Simulation summary

harmonic transition-state theory on rev-vdW-DF2 gives the reaction CH2CHCH2* → CH2CHCH* + H* on Co/Si-terminated CoSi(100) precovered with 13.7 Si per nm² (1.17 nm² cell) (remark: this method missed its lab check on clean surfaces' barriers; the surface itself rearranges; the layer rearranges into a higher form than its reference, and a lower one may exist) a log₁₀(k_−1/s⁻¹), reverse step, per site with θ = 1 for each reacting adsorbate, T = 300 °C of -1.7.

harmonic transition-state theory on optB88-vdW//rev-vdW-DF2 predicts that the surface reaction in which Rh(cod)(Cp)* and O* give Rh(cyclo[CCH2CH2CHCHCH2CH2CH])(Cp)* and OH* on a Rh(100) slab (cod: 1,5-cyclooctadiene) (remark: the same calculation in rev-vdW-DF2 missed its lab check on barriers; an adsorbate's ring lies on the surface, and has nearly left its metal) has a log₁₀(k_−1/s⁻¹), reverse step, per site with θ = 1 for each reacting adsorbate, T = 300 °C of -15.5.

harmonic transition-state theory on rev-vdW-DF2 predicts that the elementary step SiH3F* → SiH2F* + H* at the Co/Si-terminated (110) surface of CoSi2 (remark: this method missed its lab check on barriers; it probably has a faster way to split; a reactant or product has no intact minimum) has a log₁₀(k_−1/s⁻¹), reverse step, per site with θ = 1 for each reacting adsorbate, T = 300 °C of 1.8.

harmonic transition-state theory on rev-vdW-DF2 predicts that C2(ads) → 2 C(ads) on CoAl(110) (Al/Co termination) (remark: this method missed its lab check on barriers; the saddle has no imaginary mode on a rigid slab; the surface itself rearranges) has a log₁₀(k_−1/s⁻¹), reverse step, per site with θ = 1 for each reacting adsorbate, T = 300 °C of -1.2.

harmonic transition-state theory on rev-vdW-DF2 gives the reaction Pt(MeCp)* → Pt(cyclo[C(CH2)CHCHCHCH])* + H* on Pt(111) (remark: this method missed its lab check on barriers; an adsorbate's ring lies on the surface, and has nearly left its metal; the barrier may be too low, as DFT didn't follow the whole path) a log₁₀(k_−1/s⁻¹), reverse step, per site with θ = 1 for each reacting adsorbate, T = 300 °C of 5.9.

harmonic transition-state theory on RPBE//rev-vdW-DF2 predicts that the reaction Ru(dmpd)2* → Ru(CH3C(CH2)CC(CH2)CH3)(dmpd)* + H* on Ru(10-11) (dmpd: 2,4-dimethylpentadienyl) (remark: close to its periodic image, so may depend on the cell's size; the barrier may be far too high, as the path may not begin at the reactant's lowest pose) has a log₁₀(k_−1/s⁻¹), reverse step, per site with θ = 1 for each reacting adsorbate, T = 300 °C of -17.3.

harmonic transition-state theory on r²SCAN+rVV10//rev-vdW-DF2 gives the reaction C6H6* → cyclo[CCHCHCHCHCH]* + H* on Si-terminated Mo3Si(110) precovered with 17.7 Si per nm² (1.35 nm² cell) (remark: the same calculation in rev-vdW-DF2 missed its lab check on clean surfaces' barriers; the surface itself rearranges; the layer rearranges into a lower form than its reference; the search may have missed a lower arrangement of the layer) a log₁₀(k_−1/s⁻¹), reverse step, per site with θ = 1 for each reacting adsorbate, T = 300 °C of 1.4.

harmonic transition-state theory on rev-vdW-DF2 predicts that the reaction AlH2(Cp)* → AlH2* + (Cp)* on Al-terminated Ni2Al3(10-11) (remark: this method missed its lab check on barriers; an earlier saddle may be higher; no saddle was found on the path) has a log₁₀(k_−1/s⁻¹), reverse step, per site with θ = 1 for each reacting adsorbate, T = 300 °C of 7.7 and a log10 of the reactive sticking coefficient at 300 °C of 0.0.

harmonic transition-state theory on r²SCAN+rVV10//rev-vdW-DF2 predicts that the decomposition of adsorbed Ni(cyclo[CCHCHCHCH])(CH2CHCH2) to adsorbed Ni(CH2CHCH2) and adsorbed cyclo[CCHCHCHCH] on the aluminum-terminated (100) surface of NiAl (remark: the same calculation in rev-vdW-DF2 missed its lab check on barriers; the saddle has no imaginary mode on a rigid slab; close to its periodic image, so may depend on the cell's size) has a log₁₀(k_−1/s⁻¹), reverse step, per site with θ = 1 for each reacting adsorbate, T = 300 °C of 2.2.

harmonic transition-state theory on optB88-vdW//rev-vdW-DF2 gives the reaction Ta(cyclo[CCHCHCHCH])(CO)4* → Ta(CO)4* + cyclo[CCHCHCHCH]* on N-terminated ε-TaN(10-11) (remark: the same calculation in rev-vdW-DF2 missed its lab check on barriers) a log₁₀(k_−1/s⁻¹), reverse step, per site with θ = 1 for each reacting adsorbate, T = 300 °C of -3.5.

harmonic transition-state theory on RPBE//rev-vdW-DF2 predicts that SiH3CH3* → SiH2CH3* + H* on Ni/Si-terminated NiSi(111) with 2.6 preadsorbed PF3 per nm² (slab cell with a surface area of 1.16 nm²) (remark: the layer rearranges into a higher form than its reference, and a lower one may exist) has a log₁₀(k_−1/s⁻¹), reverse step, per site with θ = 1 for each reacting adsorbate, T = 300 °C of -1.6.

harmonic transition-state theory on RPBE//rev-vdW-DF2 gives the reaction Ti(cyclo[CCHCHCHCH])(CH3)2(Cp)* → Ti(CH3)2(Cp)* + cyclo[CCHCHCHCH]* on Si/Ti-terminated C54-TiSi2(131) (axes a < b < c) a log₁₀(k_−1/s⁻¹), reverse step, per site with θ = 1 for each reacting adsorbate, T = 300 °C of -10.9.

harmonic transition-state theory on r²SCAN+rVV10//rev-vdW-DF2 predicts that SiH4* → SiH3* + H* over Si-terminated tetragonal MoSi2(112) in the presence of 1.8 C6H6 per nm² (slab cell with a surface area of 1.65 nm²) (remark: the same calculation in rev-vdW-DF2 missed its lab check on clean surfaces' barriers; an adsorbed state may be short-lived) has a log₁₀(k_−1/s⁻¹), reverse step, per site with θ = 1 for each reacting adsorbate, T = 300 °C of 2.7.

harmonic transition-state theory on r²SCAN+rVV10//rev-vdW-DF2 gives the H2O* + F* → HF* + OH* reaction on η2-phase CuAl(001) (Al/Cu-terminated, b < c < a) (remark: the same calculation in rev-vdW-DF2 missed its lab check on barriers) a log₁₀(k_−1/s⁻¹), reverse step, per site with θ = 1 for each reacting adsorbate, T = 300 °C of 12.2.

harmonic transition-state theory on optB88-vdW//rev-vdW-DF2 predicts that the reaction C2* → 2 C* on Ru/Si-terminated CsCl-type RuSi(110) precovered with 12.3 Si per nm² (slab cell with a surface area of 0.97 nm²) (remark: the same calculation in rev-vdW-DF2 missed its lab check on clean surfaces' barriers; the saddle has no imaginary mode on a rigid slab) has a log₁₀(k_−1/s⁻¹), reverse step, per site with θ = 1 for each reacting adsorbate, T = 300 °C of 0.0.

harmonic transition-state theory on optB88-vdW//rev-vdW-DF2 predicts that the reaction Mo(Cp)* + H* → Mo* + CpH* on Mo/N-terminated β-Mo2N(001) (remark: the same calculation in rev-vdW-DF2 missed its lab check on barriers; only an estimate, as no saddle converged) has a log₁₀(k_−1/s⁻¹), reverse step, per site with θ = 1 for each reacting adsorbate, T = 300 °C of 6.4.